gaseous cyclo[C(CH2CH3)(SiI3)CHCHCHCH], N2 bath gas at 100 Pa, reactant at 10 Pa
functional: unimolecular rate theory on ωB97M-V//PBE0-D3(BJ)
remark: this method missed its lab check on main-group rates; faster routes may be missing
log10 of an upper bound on the total one-step unimolecular decomposition rate in s⁻¹ (100 °C): -17.3
log10 of an upper bound on the total one-step unimolecular decomposition rate in s⁻¹ (200 °C): -9.2
log10 of an upper bound on the total one-step unimolecular decomposition rate in s⁻¹ (300 °C): -4.0
log10 of an upper bound on the total one-step unimolecular decomposition rate in s⁻¹ (400 °C): -0.3
temperature at which an upper bound on the total one-step unimolecular decomposition rate reaches 0.01 s⁻¹: 350 °C

gaseous WOCl3, N2 bath gas at 100 Pa, reactant at 10 Pa
functional: unimolecular rate theory on ωB97M-V//PBE0-D3(BJ)
remark: this method missed its lab check on main-group rates; a ground state's spin is unsure
log10 of an upper bound on the total one-step unimolecular decomposition rate in s⁻¹ (100 °C): -33.7
log10 of an upper bound on the total one-step unimolecular decomposition rate in s⁻¹ (200 °C): -23.3
log10 of an upper bound on the total one-step unimolecular decomposition rate in s⁻¹ (300 °C): -16.7
log10 of an upper bound on the total one-step unimolecular decomposition rate in s⁻¹ (400 °C): -12.1

gaseous Pt(CH3)2(cod), 10 Pa in 100 Pa of N2, cod: 1,5-cyclooctadiene
functional: unimolecular rate theory on PBE0-D3(BJ)
remark: the same calculation in ωB97M-V missed its lab check on main-group rates; faster routes may be missing
log10 of an upper bound on the total one-step unimolecular decomposition rate in s⁻¹ (100 °C): -12.5
log10 of an upper bound on the total one-step unimolecular decomposition rate in s⁻¹ (200 °C): -5.6
log10 of an upper bound on the total one-step unimolecular decomposition rate in s⁻¹ (300 °C): -1.1
log10 of an upper bound on the total one-step unimolecular decomposition rate in s⁻¹ (400 °C): 2.0
temperature at which an upper bound on the total one-step unimolecular decomposition rate reaches 0.01 s⁻¹: 275 °C

gaseous CH2CCHCCH, 10 Pa in 100 Pa of N2
functional: unimolecular rate theory on ωB97M-V//PBE0-D3(BJ)
remark: this method missed its lab check on main-group rates; faster routes may be missing
log10 of an upper bound on the total one-step unimolecular decomposition rate in s⁻¹ (100 °C): -32.7
log10 of an upper bound on the total one-step unimolecular decomposition rate in s⁻¹ (200 °C): -22.2
log10 of an upper bound on the total one-step unimolecular decomposition rate in s⁻¹ (300 °C): -15.4
log10 of an upper bound on the total one-step unimolecular decomposition rate in s⁻¹ (400 °C): -10.6
temperature at which an upper bound on the total one-step unimolecular decomposition rate reaches 0.01 s⁻¹: 700 °C

gaseous CH3NNH, N2 bath gas at 100 Pa, reactant at 10 Pa
functional: unimolecular rate theory on CCSD(T)//PBE0-D3(BJ)
remark: the same calculation in ωB97M-V missed its lab check on main-group rates
log10 of an upper bound on the total one-step unimolecular decomposition rate in s⁻¹ (100 °C): -15.4
log10 of an upper bound on the total one-step unimolecular decomposition rate in s⁻¹ (200 °C): -9.3
log10 of an upper bound on the total one-step unimolecular decomposition rate in s⁻¹ (300 °C): -5.5
log10 of an upper bound on the total one-step unimolecular decomposition rate in s⁻¹ (400 °C): -2.8
temperature at which an upper bound on the total one-step unimolecular decomposition rate reaches 0.01 s⁻¹: 440 °C

gaseous Al(EtCp), N2 bath gas at 100 Pa, reactant at 10 Pa
functional: unimolecular rate theory on ωB97M(2)//PBE0-D3(BJ)
remark: the same calculation in ωB97M-V missed its lab check on main-group rates
log10 of an upper bound on the total one-step unimolecular decomposition rate in s⁻¹ (100 °C): -23.1
log10 of an upper bound on the total one-step unimolecular decomposition rate in s⁻¹ (200 °C): -14.4
log10 of an upper bound on the total one-step unimolecular decomposition rate in s⁻¹ (300 °C): -8.7
log10 of an upper bound on the total one-step unimolecular decomposition rate in s⁻¹ (400 °C): -4.7
temperature at which an upper bound on the total one-step unimolecular decomposition rate reaches 0.01 s⁻¹: 505 °C

gaseous PH3, N2 bath gas at 100 Pa, reactant at 10 Pa
functional: unimolecular rate theory on CCSD(T)//PBE0-D3(BJ)
remark: the same calculation in ωB97M-V missed its lab check on main-group rates
log10 of an upper bound on the total one-step unimolecular decomposition rate in s⁻¹ (100 °C): -36.3
log10 of an upper bound on the total one-step unimolecular decomposition rate in s⁻¹ (200 °C): -26.4
log10 of an upper bound on the total one-step unimolecular decomposition rate in s⁻¹ (300 °C): -19.9
log10 of an upper bound on the total one-step unimolecular decomposition rate in s⁻¹ (400 °C): -15.3

gaseous SiH3N(C(CH3)(NCH3))(CH3), N2 bath gas at 100 Pa, reactant at 10 Pa
functional: unimolecular rate theory on r²SCAN-D4//PBE0-D3(BJ)
remark: the same calculation in ωB97M-V missed its lab check on main-group rates; faster routes may be missing
log10 of an upper bound on the total one-step unimolecular decomposition rate in s⁻¹ (100 °C): -16.6
log10 of an upper bound on the total one-step unimolecular decomposition rate in s⁻¹ (200 °C): -10.2
log10 of an upper bound on the total one-step unimolecular decomposition rate in s⁻¹ (300 °C): -6.1
log10 of an upper bound on the total one-step unimolecular decomposition rate in s⁻¹ (400 °C): -3.1
temperature at which an upper bound on the total one-step unimolecular decomposition rate reaches 0.01 s⁻¹: 440 °C

gaseous Pt(CH2CHCH2)2, 10 Pa in 100 Pa of N2
functional: unimolecular rate theory on r²SCAN-D4//PBE0-D3(BJ)
remark: the same calculation in ωB97M-V missed its lab check on main-group rates
log10 of an upper bound on the total one-step unimolecular decomposition rate in s⁻¹ (100 °C): -17.5
log10 of an upper bound on the total one-step unimolecular decomposition rate in s⁻¹ (200 °C): -9.6
log10 of an upper bound on the total one-step unimolecular decomposition rate in s⁻¹ (300 °C): -4.4
log10 of an upper bound on the total one-step unimolecular decomposition rate in s⁻¹ (400 °C): -0.8
temperature at which an upper bound on the total one-step unimolecular decomposition rate reaches 0.01 s⁻¹: 365 °C

gaseous CH3NCNCH3, N2 bath gas at 100 Pa, reactant at 10 Pa
functional: unimolecular rate theory on ωB97M(2)//PBE0-D3(BJ)
remark: the same calculation in ωB97M-V missed its lab check on main-group rates; faster routes may be missing
log10 of an upper bound on the total one-step unimolecular decomposition rate in s⁻¹ (100 °C): -23.0
log10 of an upper bound on the total one-step unimolecular decomposition rate in s⁻¹ (200 °C): -14.2
log10 of an upper bound on the total one-step unimolecular decomposition rate in s⁻¹ (300 °C): -8.5
log10 of an upper bound on the total one-step unimolecular decomposition rate in s⁻¹ (400 °C): -4.6
temperature at which an upper bound on the total one-step unimolecular decomposition rate reaches 0.01 s⁻¹: 490 °C

gaseous Ni(acac)2, 10 Pa in 100 Pa of N2, acac: acetylacetonate
functional: unimolecular rate theory on ωB97M-V//PBE0-D3(BJ)
remark: this method missed its lab check on main-group rates; the fastest channel needs a change of spin, so may be far slower; unsure, as CCSD(T) disagrees; spin-contaminated; a ground state's spin is unsure
log10 of an upper bound on the total one-step unimolecular decomposition rate in s⁻¹ (100 °C): -16.7
log10 of an upper bound on the total one-step unimolecular decomposition rate in s⁻¹ (200 °C): -10.3
log10 of an upper bound on the total one-step unimolecular decomposition rate in s⁻¹ (300 °C): -6.0
log10 of an upper bound on the total one-step unimolecular decomposition rate in s⁻¹ (400 °C): -3.0
temperature at which an upper bound on the total one-step unimolecular decomposition rate reaches 0.01 s⁻¹: 440 °C

gaseous TaI4, N2 bath gas at 100 Pa, reactant at 10 Pa
functional: unimolecular rate theory on CCSD(T)//PBE0-D3(BJ)
remark: the same calculation in ωB97M-V missed its lab check on main-group rates
log10 of an upper bound on the total one-step unimolecular decomposition rate in s⁻¹ (100 °C): -25.1
log10 of an upper bound on the total one-step unimolecular decomposition rate in s⁻¹ (200 °C): -16.6
log10 of an upper bound on the total one-step unimolecular decomposition rate in s⁻¹ (300 °C): -11.3
log10 of an upper bound on the total one-step unimolecular decomposition rate in s⁻¹ (400 °C): -7.7
temperature at which an upper bound on the total one-step unimolecular decomposition rate reaches 0.01 s⁻¹: 680 °C

gaseous CH3C(CH3)2CH3, N2 bath gas at 100 Pa, reactant at 10 Pa
functional: unimolecular rate theory on r²SCAN-D4//PBE0-D3(BJ)
remark: the same calculation in ωB97M-V missed its lab check on main-group rates
log10 of an upper bound on the total one-step unimolecular decomposition rate in s⁻¹ (100 °C): -24.2
log10 of an upper bound on the total one-step unimolecular decomposition rate in s⁻¹ (200 °C): -14.8
log10 of an upper bound on the total one-step unimolecular decomposition rate in s⁻¹ (300 °C): -8.6
log10 of an upper bound on the total one-step unimolecular decomposition rate in s⁻¹ (400 °C): -4.3
temperature at which an upper bound on the total one-step unimolecular decomposition rate reaches 0.01 s⁻¹: 470 °C

gaseous SiBr2I2, 10 Pa in 100 Pa of N2
functional: unimolecular rate theory on ωB97M-V//PBE0-D3(BJ)
remark: this method missed its lab check on main-group rates
log10 of an upper bound on the total one-step unimolecular decomposition rate in s⁻¹ (100 °C): -21.7
log10 of an upper bound on the total one-step unimolecular decomposition rate in s⁻¹ (200 °C): -14.2
log10 of an upper bound on the total one-step unimolecular decomposition rate in s⁻¹ (300 °C): -9.4
log10 of an upper bound on the total one-step unimolecular decomposition rate in s⁻¹ (400 °C): -6.1
temperature at which an upper bound on the total one-step unimolecular decomposition rate reaches 0.01 s⁻¹: 600 °C

gaseous WH2Cp2, N2 bath gas at 100 Pa, reactant at 10 Pa
functional: unimolecular rate theory on CCSD(T)//PBE0-D3(BJ)
remark: the same calculation in ωB97M-V missed its lab check on main-group rates; the fastest channel needs a change of spin, so may be far slower
log10 of an upper bound on the total one-step unimolecular decomposition rate in s⁻¹ (100 °C): -6.8
log10 of an upper bound on the total one-step unimolecular decomposition rate in s⁻¹ (200 °C): -1.4
log10 of an upper bound on the total one-step unimolecular decomposition rate in s⁻¹ (300 °C): 2.0
log10 of an upper bound on the total one-step unimolecular decomposition rate in s⁻¹ (400 °C): 4.4
temperature at which an upper bound on the total one-step unimolecular decomposition rate reaches 0.01 s⁻¹: 185 °C

gaseous MoO2Br, N2 bath gas at 100 Pa, reactant at 10 Pa
functional: unimolecular rate theory on ωB97M-V//PBE0-D3(BJ)
remark: this method missed its lab check on main-group rates
log10 of an upper bound on the total one-step unimolecular decomposition rate in s⁻¹ (100 °C): -38.1
log10 of an upper bound on the total one-step unimolecular decomposition rate in s⁻¹ (200 °C): -27.5
log10 of an upper bound on the total one-step unimolecular decomposition rate in s⁻¹ (300 °C): -20.6
log10 of an upper bound on the total one-step unimolecular decomposition rate in s⁻¹ (400 °C): -15.8